PBE gives W$_{2}$GeSi$_{3}$ in Amm2 (+2% [100] uniaxial strain) (remark: doubtful: the k-mesh, or the interpolation on it, may be too coarse) a mean density of states in a window of roughly ±0.2 eV centred on E$_{F}$ of 0.125 states/eV per atom.

r²SCAN predicts that Ta$_{2}$TiVC$_{4}$ in P2/m (biaxial ε$_{∥}$ = +3%, (001) plane) has a mean density of states in a window of roughly ±0.2 eV centred on E$_{F}$ of 0.408 states/eV per atom.

r²SCAN predicts that HfZr$_{3}$C$_{4}$ in Pm$\bar{3}$m has a mean density of states in a window of roughly ±0.2 eV centred on E$_{F}$ of 0.106 states/eV per atom.

LAK gives hcp Cu ((10$\bar{1}$0) plane strained biaxially by +2.25%, remaining dimensions unchanged) a mean density of states in a window of roughly ±0.2 eV centred on E$_{F}$ of 0.314 states/eV per atom and an average Fermi velocity of 10.16 10⁵ m/s.

WC gives Cd$_{2}$PdIn in F$\bar{4}$3m (cell parameters taken from Mg$_{2}$PdIn) a mean density of states in a window of roughly ±0.2 eV centred on E$_{F}$ of 0.238 states/eV per atom and an average Fermi velocity of 12.36 10⁵ m/s.

LDA gives Si$_{3}$C$_{2}$Ge in P3m1 (at 4 GPa) a mean density of states in a window of roughly ±0.2 eV centred on E$_{F}$ of 0.236 states/eV per atom.

PBE gives Co$_{2}$RhPt in P3m1 a mean density of states in a window of roughly ±0.2 eV centred on E$_{F}$ of 1.086 states/eV per atom, a spin polarization near the Fermi level of -28.95 % and a largest on-site spin moment of 1.972 μ_B.

r²SCAN predicts that Ta$_{3}$W$_{2}$C$_{5}$ in R$\bar{3}$m (biaxial ε$_{∥}$ = +3%, (0001) plane) has a mean density of states in a window of roughly ±0.2 eV centred on E$_{F}$ of 0.391 states/eV per atom, a total energy per atom referenced to zero strain of 37.77 meV per atom and a mean in-plane stress σ$_{∥}$ (positive = tensile) of 17.70 GPa.

MS2 predicts that TaWMo$_{2}$P$_{4}$ in Pmm2 ((001) plane strained biaxially by +1.6%, remaining dimensions unchanged) has a mean density of states in a window of roughly ±0.2 eV centred on E$_{F}$ of 0.386 states/eV per atom.

PW91 gives ZrMoN2 in R-3m a mean density of states in a window of roughly ±0.2 eV centred on E$_{F}$ of 0.547 states/eV per atom and an average Fermi velocity of 4.717 10⁵ m/s.

PBEsol predicts that Hf$_{2}$CSi in Pmmn has a mean density of states in a window of roughly ±0.2 eV centred on E$_{F}$ of 0.260 states/eV per atom.

WC gives CsCl-type CaTl in Pm-3m a mean density of states in a window of roughly ±0.2 eV centred on E$_{F}$ of 0.487 states/eV per atom and an average Fermi velocity of 9.080 10⁵ m/s.

revPBE predicts that Fe$_{6}$PtGe in P4/mmm has a mean density of states in a window of roughly ±0.2 eV centred on E$_{F}$ of 0.772 states/eV per atom, a spin polarization near the Fermi level of -32.60 % and a largest on-site spin moment of 2.624 μ_B.

revTPSS predicts that La$_{2}$RuAlO$_{6}$ in I4/m (biaxial ε$_{∥}$ = +1%, (001) plane) has a mean density of states in a window of roughly ±0.2 eV centred on E$_{F}$ of 0.387 states/eV per atom, a spin polarization near the Fermi level of -94.07 % and a largest on-site spin moment of 0.729 μ_B.

LDA predicts that MnFe$_{2}$Co in P2/m ((001) plane strained biaxially by +2%, remaining dimensions unchanged) has a mean density of states in a window of roughly ±0.2 eV centred on E$_{F}$ of 1.467 states/eV per atom, a spin polarization near the Fermi level of 27.50 % and a largest on-site spin moment of 2.240 μ_B.

WC predicts that PbAl$_{2}$TiO$_{6}$ in P$\bar{3}$m1 has a mean density of states in a window of roughly ±0.2 eV centred on E$_{F}$ of 0.408 states/eV per atom and a largest on-site spin moment of 0.000 μ_B.

PBE gives antiperovskite La$_{3}$InC a mean density of states in a window of roughly ±0.2 eV centred on E$_{F}$ of 0.718 states/eV per atom, a G$_{H}$ of 36.57 GPa, a Young's modulus E in the Hill approximation of 90.17 GPa, a single-crystal elastic constant C11 of 106.7 GPa, a single-crystal elastic constant C12 of 31.06 GPa and a single-crystal elastic constant C44 of 35.75 GPa.

PBEsol gives HfTi$_{3}$Si$_{4}$ in Pm a mean density of states in a window of roughly ±0.2 eV centred on E$_{F}$ of 0.290 states/eV per atom.

revTPSS gives PdNiGeSi in Pmn2$_{1}$ a mean density of states in a window of roughly ±0.2 eV centred on E$_{F}$ of 0.262 states/eV per atom.

LDA predicts that TaMoSe4 in P-6m2 (+3% biaxial strain in the (0001) plane) has a mean density of states in a window of roughly ±0.2 eV centred on E$_{F}$ of 0.434 states/eV per atom.

PBE predicts that L12 Pt3Sn in Pm-3m (at 6 GPa) has a mean density of states in a window of roughly ±0.2 eV centred on E$_{F}$ of 0.294 states/eV per atom and an average Fermi velocity of 3.113 10⁵ m/s.

LDA gives a sheet of SnWS2Se2 a mean density of states in a window of roughly ±0.2 eV centred on E$_{F}$ of 0.324 states/eV per atom.

PBE gives Al$_{3}$BN$_{2}$As$_{2}$ in Pmm2 a mean density of states in a window of roughly ±0.2 eV centred on E$_{F}$ of 0.094 states/eV per atom.

LDA gives PtPdGeSi in Pm a mean density of states in a window of roughly ±0.2 eV centred on E$_{F}$ of 0.246 states/eV per atom.

rSCAN predicts that hcp Re in P6$_{3}$/mmc (at 15 GPa) has a mean density of states in a window of roughly ±0.2 eV centred on E$_{F}$ of 0.778 states/eV per atom and an average Fermi velocity of 5.973 10⁵ m/s.

PW91 gives Ta$_{3}$NbC$_{4}$ in C2/m a mean density of states in a window of roughly ±0.2 eV centred on E$_{F}$ of 0.340 states/eV per atom.

PBE predicts that HfTiN$_{2}$ in Pmmn (biaxial ε$_{∥}$ = +1.5%, (001) plane) has a mean density of states in a window of roughly ±0.2 eV centred on E$_{F}$ of 0.385 states/eV per atom, a total energy per atom referenced to zero strain of 7.962 meV per atom and a mean in-plane stress σ$_{∥}$ (positive = tensile) of 7.775 GPa.

r²SCAN gives B2 NiAl in Pm-3m (at 3 GPa) a mean density of states in a window of roughly ±0.2 eV centred on E$_{F}$ of 0.400 states/eV per atom and an average Fermi velocity of 7.163 10⁵ m/s.

PBE predicts that BaZn2 in Imma (-3% biaxial strain in the (001) plane) has a mean density of states in a window of roughly ±0.2 eV centred on E$_{F}$ of 0.642 states/eV per atom.

LDA predicts that TaPt$_{2}$Se$_{4}$Te$_{2}$ in C2/m has a mean density of states in a window of roughly ±0.2 eV centred on E$_{F}$ of 0.641 states/eV per atom.

LAK gives CoNiB$_{2}$ in Pmn2$_{1}$ a mean density of states in a window of roughly ±0.2 eV centred on E$_{F}$ of 0.409 states/eV per atom.

LDA predicts that NbC in F-43m (+1.5% uniaxial strain along [111]) has a mean density of states in a window of roughly ±0.2 eV centred on E$_{F}$ of 0.514 states/eV per atom and an average Fermi velocity of 5.234 10⁵ m/s.